First-principles data

At the r2SCAN level, CuInZrSe₃ (space group P2₁/m) shows a per-atom electron population of the occupied Se(4p) states of 4.6 and a mean energy of the filled selenium 4p states measured from the valence band edge of -3.40 eV.

At the r2SCAN level, FrTa(PO₄)₂ (space group C2/m) shows a per-atom electron population of the occupied Ta(5d) states of 2.3, a mean energy of the filled tantalum 5d states measured from the valence band edge of -4.86 eV, a per-atom electron population of the occupied P(3p) states of 1.1, a mean energy of the filled phosphorus 3p states measured from the valence band edge of -5.01 eV, a per-atom electron population of the occupied O(2p) states of 5.0 and a mean energy of the filled oxygen 2p states measured from the valence band edge of -2.82 eV.

According to r2SCAN, Zr₅NbN₆ (space group C2/m) has a per-atom electron population of the occupied Zr(4d) states of 2.4, a mean energy of the filled zirconium 4d states measured from the Fermi level of -4.54 eV, a per-atom electron population of the occupied Nb(4d) states of 3.7, a mean energy of the filled niobium 4d states measured from the Fermi level of -3.44 eV, a per-atom electron population of the occupied N(2p) states of 4.1 and a mean energy of the filled nitrogen 2p states measured from the Fermi level of -5.48 eV.

According to r2SCAN+U, LaNiB3O7 (space group Cmme) has a per-atom electron population of the occupied La(5d) states of 1.0, a mean energy of the filled lanthanum 5d states measured from the valence band edge of -3.79 eV, a per-atom electron population of the occupied La(4f) states of 0.2, a mean energy of the filled lanthanum 4f states measured from the valence band edge of -2.63 eV, a per-atom electron population of the occupied Ni(3d) states of 8.2 and a mean energy of the filled nickel 3d states measured from the valence band edge of -2.48 eV.

At the r2SCAN level, ordered Mg₇In₀.₅Al₀.₅ (space group P4/mmm) shows a per-atom electron population of the occupied In(5s) states of 1.7, a mean energy of the filled indium 5s states measured from the Fermi level of -5.71 eV, a per-atom electron population of the occupied In(5p) states of 3.7, a mean energy of the filled indium 5p states measured from the Fermi level of -2.59 eV, a per-atom electron population of the occupied Al(3p) states of 3.6 and a mean energy of the filled aluminum 3p states measured from the Fermi level of -2.42 eV.

According to r2SCAN, VPd₂Pt₈ (space group C2/m) has a per-atom electron population of the occupied V(3d) states of 3.7, a mean energy of the filled vanadium 3d states measured from the Fermi level of -2.73 eV, a per-atom electron population of the occupied Pd(4d) states of 9.3, a mean energy of the filled palladium 4d states measured from the Fermi level of -2.80 eV, a per-atom electron population of the occupied Pt(5d) states of 8.9 and a mean energy of the filled platinum 5d states measured from the Fermi level of -3.59 eV.

At the r2SCAN level, MnBPO (space group Pmc21) shows a per-atom electron population of the occupied O(2p) states of 4.7 and a mean energy of the filled oxygen 2p states measured from the Fermi level of -6.83 eV.

At the r2SCAN level, Ti₃NiBi (space group P2₁/m) shows a per-atom electron population of the occupied Bi(6p) states of 3.9 and a mean energy of the filled bismuth 6p states measured from the Fermi level of -3.49 eV.

According to r2SCAN, langbeinite-type Tl₂Mg₂Mo₃O₁₂ has a per-atom electron population of the occupied O(2p) states of 4.8 and a mean energy of the filled oxygen 2p states measured from the valence band edge of -1.74 eV.

At the r2SCAN level, Ag2Zn2Ga7 (space group C2/c) shows a per-atom electron population of the occupied Ga(4p) states of 2.2 and a mean energy of the filled gallium 4p states measured from the Fermi level of -3.63 eV.

At the r2SCAN level, V₁₂CuGa₃ (space group Pmmm) shows a per-atom electron population of the occupied V(3d) states of 4.0, a mean energy of the filled vanadium 3d states measured from the Fermi level of -1.54 eV, a per-atom electron population of the occupied Cu(3d) states of 9.6, a mean energy of the filled copper 3d states measured from the Fermi level of -3.76 eV, a per-atom electron population of the occupied Ga(4s) states of 1.2 and a mean energy of the filled gallium 4s states measured from the Fermi level of -7.34 eV.

According to r2SCAN, LaIrGeO (space group P4/nmm) has a per-atom electron population of the occupied Ge(4s) states of 1.5, a mean energy of the filled germanium 4s states measured from the Fermi level of -8.64 eV, a per-atom electron population of the occupied Ge(4p) states of 2.7, a mean energy of the filled germanium 4p states measured from the Fermi level of -3.19 eV, a per-atom electron population of the occupied O(2p) states of 4.7 and a mean energy of the filled oxygen 2p states measured from the Fermi level of -3.79 eV.

At the r2SCAN level, V₁₂Pt₃Si (space group Pmmm) shows a per-atom electron population of the occupied V(3d) states of 4.0, a mean energy of the filled vanadium 3d states measured from the Fermi level of -1.86 eV, a per-atom electron population of the occupied Pt(5d) states of 8.7, a mean energy of the filled platinum 5d states measured from the Fermi level of -5.01 eV, a per-atom electron population of the occupied Si(3p) states of 3.2 and a mean energy of the filled silicon 3p states measured from the Fermi level of -3.84 eV.

At the r2SCAN level, Y₃Mg₃Cu₂Au (space group P6̄2m) shows a per-atom electron population of the occupied Y(4d) states of 2.3, a mean energy of the filled yttrium 4d states measured from the Fermi level of -1.64 eV, a per-atom electron population of the occupied Cu(3d) states of 9.7, a mean energy of the filled copper 3d states measured from the Fermi level of -3.12 eV, a per-atom electron population of the occupied Au(5d) states of 9.7 and a mean energy of the filled gold 5d states measured from the Fermi level of -5.27 eV.

According to r2SCAN+rVV10, diammonium hexachloropalladate ((NH₄)₂PdCl₆) (space group Fm3̄m) has a per-atom electron population of the occupied N(2p) states of 4.2, a mean energy of the filled nitrogen 2p states measured from the valence band edge of -7.41 eV, a per-atom electron population of the occupied H(1s) states of 0.4, a mean energy of the filled hydrogen 1s states measured from the valence band edge of -7.41 eV, a per-atom electron population of the occupied Pd(4d) states of 8.2 and a mean energy of the filled palladium 4d states measured from the valence band edge of -3.44 eV.

At the r2SCAN level, Y₂Rh₆C (space group Fm3̄m) shows a per-atom electron population of the occupied Y(4d) states of 2.1, a mean energy of the filled yttrium 4d states measured from the Fermi level of -2.64 eV, a per-atom electron population of the occupied Rh(4d) states of 8.2, a mean energy of the filled rhodium 4d states measured from the Fermi level of -2.49 eV, a per-atom electron population of the occupied C(2p) states of 3.1 and a mean energy of the filled carbon 2p states measured from the Fermi level of -5.67 eV.